La2PdGa3 in Cm, (20-1) surface by r²SCAN => r2SCAN molecular adsorption energy of N2 -0.62 eV
Ca4MgAl2Si3O14 in #1 by r²SCAN+rVV10 => net spin moment 0.0 μB per atom
Sr8Pa3IrF44 in #1 by HSE => calculated electronic band gap 2.5 eV
Cs6OCl4 in #167 by HSE => calculated electronic band gap 3.4 eV
CaCe3Se4 in #12 by r²SCAN+rVV10 => calculated electronic band gap 0.0 eV
Nb15OsB16 in #35, (001) surface by r²SCAN => specific surface energy 3.2 J/m2
K3BiCd2O6 in C2/m by r²SCAN => shear elastic modulus 41 GPa, Young's modulus of elasticity 106 GPa
ScO2 in #12, (11-1) surface by band alignment (HSE06, as a correction to r²SCAN+rVV10) (remark: about 0.6 eV less on a face of like energy) => conduction-band discontinuity with respect to InP (HSE06 hybrid functional, lowest-energy surface) 2.37 eV
chalcopyrite InAlAs2 in I-42d by r²SCAN => mass per unit volume 4.76 g/cm^3, energy relative to competing phases 2 meV per atom, cohesive energy per atom 3.44 eV per atom
chalcopyrite CuInS2 in I-42d by r²SCAN => ion-clamped dielectric constant (r²SCAN) 9.17 [experiment: electronic permittivity 6.3 (298 K, from refractive index squared)]
La4CoIn in #216 by DFT-LDA => V/N 27 Å3/atom
ErSeI in #59 by r²SCAN+D4 => mass per unit volume 5.89 g/cm^3, energy relative to competing phases -11 meV per atom